Computed values

* Lu₃B₅O₁₂ [Pmna, no. 53]: r²SCAN ΔHf -3.15 eV per atom
* Sr4GeTeBr2 [P2/m]: r2SCAN+rVV10 ΔHf -1.64 eV per atom
* Ca8Sb5Br [I-4]: r2SCAN+rVV10 ΔHf -1.36 eV per atom
* Cu₅P [C2/m, no. 12]: r²SCAN ΔHf 0.04 eV per atom
* Y₂ScHfAs₄ [P2/m, no. 10]: r²SCAN ΔHf -1.60 eV per atom
* KLiHfO₃ [Cmcm, no. 63]: r²SCAN ΔHf -2.84 eV per atom
* C14H12N4O4 [P-1]: r2SCAN+rVV10 ΔHf -0.17 eV per atom
* SrCu₂Ge₂ [I4/mmm, no. 139]: r²SCAN ΔHf -0.40 eV per atom